Simulation summary

the gas-phase reaction P(OiPr)3 → P(OiPr)2 + OiPr by ωB97M-V//PBE0-D3(BJ) (remark: not checked against measurements) → bond dissociation enthalpy at 298 K 395.5 kJ/mol, Gibbs energy of reaction at 298 K and 1 bar 334 kJ/mol, Gibbs energy of reaction at 500 K and 1 bar 290 kJ/mol, Gibbs energy of reaction at 700 K and 1 bar 246 kJ/mol
the gas-phase reaction V(NtBu)(NEt2)3 → V(NtBu)(NEt2)2 + NEt2 by ωB97M-V//PBE0-D3(BJ) (remark: not checked against measurements) → bond dissociation enthalpy at 298 K 264.9 kJ/mol, Gibbs energy of reaction at 298 K and 1 bar 196 kJ/mol, Gibbs energy of reaction at 500 K and 1 bar 149 kJ/mol, Gibbs energy of reaction at 700 K and 1 bar 103 kJ/mol
the gas-phase reaction Sn(NMe2)(OH)3 → Sn(OH)3 + NMe2 by PBE0-D3(BJ) (remark: not checked against measurements) → bond dissociation enthalpy at 298 K 230.3 kJ/mol, reaction entropy at 298 K and 1 bar 188 J/(mol K)
gas-phase reaction ZrF(OH)3 → Zr(OH)3 + F by ωB97M-V//PBE0-D3(BJ) (remark: not checked against measurements) → bond dissociation enthalpy at 298 K 647.2 kJ/mol, Gibbs energy of reaction at 298 K and 1 bar 608 kJ/mol, Gibbs energy of reaction at 500 K and 1 bar 583 kJ/mol, Gibbs energy of reaction at 700 K and 1 bar 558 kJ/mol
gas-phase reaction CH2Br2 → CH2Br + Br by r2SCAN-D4//PBE0-D3(BJ) → bond dissociation enthalpy at 298 K 256.3 kJ/mol
gas-phase reaction Rh(Me-amd)(CO)2 → Rh(Me-amd)(CO) + CO, Me-amd: N,N'-dimethylacetamidinato by r2SCAN-D4//PBE0-D3(BJ) (remark: not checked against measurements) → bond dissociation enthalpy at 298 K 243.0 kJ/mol
gas-phase reaction GaH2(NEt2) → GaH2 + NEt2 by CCSD(T)//PBE0-D3(BJ) (remark: not checked against measurements) → bond dissociation enthalpy at 298 K 345.8 kJ/mol
gas-phase reaction Si(NMe2)(OMe)3 → Si(OMe)3 + NMe2 by ωB97M(2)//PBE0-D3(BJ) (remark: not checked against measurements) → bond dissociation enthalpy at 298 K 434.1 kJ/mol
gas-phase reaction GaMe2(SiH3) → GaMe2 + SiH3 by ωB97M(2)//PBE0-D3(BJ) (remark: not checked against measurements) → bond dissociation enthalpy at 298 K 290.4 kJ/mol
gas-phase reaction Zr(SMe)4 → Zr(SMe)3 + SMe by PBE0-D3(BJ) (remark: not checked against measurements) → bond dissociation enthalpy at 298 K 351.6 kJ/mol, reaction entropy at 298 K and 1 bar 164 J/(mol K)
gas-phase reaction BCl2(dmp) → BCl2 + dmp, dmp: 3-dimethylaminopropyl by ωB97M(2)//PBE0-D3(BJ) (remark: not checked against measurements) → bond dissociation enthalpy at 298 K 542.8 kJ/mol
gas-phase reaction SiCl2(NH3) → SiCl2 + NH3 by CCSD(T)//PBE0-D3(BJ) (remark: not checked against measurements) → bond dissociation enthalpy at 298 K 83.1 kJ/mol
gas-phase reaction ReBr6 → ReBr5 + Br by ωB97M-V//PBE0-D3(BJ) (remark: unsure, as CCSD(T) disagrees; spin-orbit coupling is treated only roughly) → bond dissociation enthalpy at 298 K 9.0 kJ/mol, Gibbs energy of reaction at 298 K and 1 bar -32 kJ/mol, Gibbs energy of reaction at 500 K and 1 bar -61 kJ/mol, Gibbs energy of reaction at 700 K and 1 bar -89 kJ/mol
gas-phase reaction InH2(OH) → InH(OH) + H by ωB97M-V//PBE0-D3(BJ) (remark: not checked against measurements) → bond dissociation enthalpy at 298 K 294.1 kJ/mol, Gibbs energy of reaction at 298 K and 1 bar 260 kJ/mol, Gibbs energy of reaction at 500 K and 1 bar 236 kJ/mol, Gibbs energy of reaction at 700 K and 1 bar 212 kJ/mol
gas-phase reaction YCp2Ph → YCp2 + Ph by ωB97M-V//PBE0-D3(BJ) (remark: not checked against measurements) → bond dissociation enthalpy at 298 K 353.9 kJ/mol, Gibbs energy of reaction at 298 K and 1 bar 302 kJ/mol, Gibbs energy of reaction at 500 K and 1 bar 263 kJ/mol, Gibbs energy of reaction at 700 K and 1 bar 226 kJ/mol
gas-phase reaction V(vinyl)4 → V(vinyl)3 + vinyl by PBE0-D3(BJ) (remark: not checked against measurements) → bond dissociation enthalpy at 298 K 207.9 kJ/mol, reaction entropy at 298 K and 1 bar 168 J/(mol K)